First-principles data

ordered Mg<sub>0.25</sub>Zn<sub>0.75</sub>Se [P-43m], Fe<sub>Zn</sub> defect, alloy with ordered site occupancies by HSE (remark: less sure for a partly filled d or f shell; the host's gap may be too narrow; this method missed its lab check) -> ε(1+/0) − E<sub>v</sub> 0.43 eV, E<sub>c</sub> − ε(1+/0) 2.21 eV
HfO2 [Pca21], Mg on Hf's site, net spin 1 μB at charge -1 and 0 μB at charge -2 by HSE (remark: one charge is never the lowest (negative U)) -> ε(1-/2-) − E<sub>v</sub> 1.13 eV, E<sub>c</sub> − ε(1-/2-) 4.96 eV
Nb on Mo's site beside F on S's site in free-standing monolayer 2H-MoS2 by dielectric-dependent range-separated hybrid r2SCAN (remark: a charge is only barely stable; such values missed their lab check) -> ε(1+/0) − E<sub>v</sub> 0.11 eV, E<sub>c</sub> − ε(1+/0) 2.64 eV, ε(+1/0) vs. vacuum -6.54 eV
diamond cubic Si, O<sub>i</sub>–N<sub>i</sub>, total magnetic moment 0 μB for q = +1 and 1 μB for q = 0 by DD-r2SCAN (remark: one charge is never the lowest (negative U)) -> ε(1+/0) − E<sub>v</sub> 0.99 eV, E<sub>c</sub> − ε(1+/0) 0.16 eV
corundum (Al<sub>2</sub>O<sub>3</sub>), Y<sub>Al</sub>–La<sub>Al</sub>, minimum-energy configuration at every charge state by DD-r2SCAN (remark: not checked against measurements) -> ε(1+/0) − E<sub>v</sub> 1.93 eV, shift per unit pressure of the (+1/0) defect level measured from the valence band edge, E<sub>T</sub> − E<sub>V</sub> 3 meV/GPa, pressure coefficient of E<sub>C</sub> − ε(+1/0) 47 meV/GPa
quartz (SiO<sub>2</sub>) [P3<sub>2</sub>21], Li<sub>i</sub>–Mg<sub>Si</sub>, minimum-energy configuration at every charge state by HSEsol (remark: not checked against measurements) -> ε(0/1-) − E<sub>v</sub> 1.94 eV, shift per unit pressure of the (0/-1) defect level measured from the valence band edge, E<sub>T</sub> − E<sub>V</sub> 0 meV/GPa, pressure coefficient of E<sub>C</sub> − ε(0/-1) 104 meV/GPa
MgO [Fm-3m], Li<sub>Mg</sub>–B<sub>Mg</sub>, minimum-energy configuration at every charge state by r²SCAN (remark: not checked against measurements) -> ε(0/1-) − E<sub>v</sub> 5.41 eV, shift per unit pressure of the (0/-1) defect level measured from the valence band edge, E<sub>T</sub> − E<sub>V</sub> 4 meV/GPa, pressure coefficient of E<sub>C</sub> − ε(0/-1) 57 meV/GPa